| Crystal | Symmetry | Case | Theory | Result |
|---|---|---|---|---|
| strontium iridium nitride (Sr2IrN2) | I4/mmm | (001) surface, 6.2 Å thick film | r²SCAN | mean NN distance 2.213 Å; film thickness (nucleus to nucleus) 3.729 Å; smallest interatomic separation 1.849 Å |
| Mg-In-Ga compound Mg6In8Ga | R-3 | neutral indium vacancy (next to 1 Ga, 7 In and 5 Mg), 30-atom simulation cell | PBEsol | average nearest-neighbor outward relaxation at the defect site -0.148 Å; largest displacement magnitude among host-lattice atoms 0.776 Å |